1. CaCo2Si2(100) surface [I4/mmm, tetragonal], 5.8 Å thick film: PET-OMat-S (machine-learned potential) surface energy 1.71 J m⁻²
2. ordered ZnSe0.2Te0.8(010) surface [Cm, monoclinic], 8.5 Å thick film: PET-MAD-S 1.6 (machine-learned potential) surface energy 0.35 J m⁻²